[r2SCAN+rVV10] CdI2-type MnI2, (01-12) face: surface energy = 0.23 J/m2
[r²SCAN] tetragonal Co5Pt4 (I4/mmm), (411) face: surface energy = 2.00 J/m2
[the study of doping limits (r2SCAN, against HSE06's band edges)] zinc blende CdS (F-43m): n-type doping limit below the conduction-band bottom = -0.97 eV, p-type doping limit above the valence-band top = -0.07 eV, higher doping limit = -0.07 eV
[r²SCAN] tetragonal Ba4Zr3TiO12 (P4/mmm): magnetic moment = 0.00 μB/atom
[HSE] trigonal Mg2CdO3 (P-3m1): calculated least direct gap = 3.83 eV, calculated band gap with spin-orbit coupling = 3.65 eV
[r²SCAN] alpha-LiGaO2: density = 5.13 g/cm³, energy above competing phases = 38 meV/atom, cohesive energy = 4.70 eV/atom [experiment: LiGaO2 (orthorhombic, Pna21): density = 4.175 g/cm³]
[r²SCAN] monoclinic ZnRuO4 (P2_1/c): shear modulus = 71 GPa, Young's modulus = 184 GPa
[r²SCAN] orthorhombic ordered MgTe0.75S0.25 (Pmm2), neutral S monovacancy, S-rich conditions: formation energy = 4.76 eV